Task: estimate the GGA-PBEsol result for randomly distributed Hf vacancies in cubic hafnium(III) nitride (space group Fm-3m, no. 225) (12.0 per 100 lattice sites, or 24% of the Hf sites).
Answer: typical Hf–Hf nearest-neighbor distance 3.08 Å, typical shortest Hf–N distance for each Hf atom 2.06 Å and typical N–N nearest-neighbor distance 2.94 Å